| formula | symmetry | case | theory | N(E) within ~0.2 eV of EF [states/eV per atom] |
|---|---|---|---|---|
| orthorhombic titanium niobium vanadium silicide Ti₂NbVSi₄ | Pmmm | -4.5% equibiaxial strain in (010) | HSE06 | 0.317 |